LDA+U predicts that alpha-quartz SiO2 (P3221) (remark: doubtful) has a harmonic mean of the directional hole effective masses of 3.422 m₀.
LDA predicts that Pb5Ge3O8 (No. 8) has a harmonic mean of the directional hole effective masses of 3.163 m₀.
rev-vdW-DF2 predicts that ordered MoS0.25Se1.75 (No. 6) (uniaxially strained by +2.4% along [100]) has a harmonic mean of the directional hole effective masses of 0.894 m₀, an E_strained − E_unstrained of 5.757 meV/atom and an axial stress under uniaxial loading (tensile positive) of 3.643 GPa.
LDA gives a freestanding sheet of GeScSbTe4 a harmonic mean of the directional hole effective masses of 0.278 m₀.
PBE predicts that Y2O3 (No. 167) (remark: doubtful) has a harmonic mean of the directional hole effective masses of 2.401 m₀.
r2SCAN+rVV10 predicts that HfZr2O6 (No. 5) (remark: doubtful) has a harmonic mean of the directional hole effective masses of 2.176 m₀.
LDA gives ordered MoTe0.5S1.5 (No. 8) (uniaxially strained by +1% along [001]) a harmonic mean of the directional hole effective masses of 0.855 m₀.
PBE predicts that TeSnO4 (No. 65) has a harmonic mean of the directional hole effective masses of 0.614 m₀.